When monoclinic CaMgB₆O₈(OH)₆·3H₂O (space group P2/c) is calculated with r2SCAN, the shear modulus is 29.1 GPa, the E is 72.8 GPa, the Poisson's ratio σ is 0.25, the ρ is 2.19 g/cm^3, the bulk modulus (K) is 46.4 GPa and the AU is 1.0. In experiments on it, the density is 2.17 g/cm³ (hydroboracite, calculated from X-ray cell).
When monoclinic Nb₂NiSe₂S₄ (space group C2/m) is calculated with r2SCAN+rVV10, the shear modulus is 23.8 GPa, the E is 60.8 GPa, the Poisson's ratio σ is 0.28, the ρ is 4.94 g/cm^3, the bulk modulus (K) is 33.9 GPa and the AU is 5.7.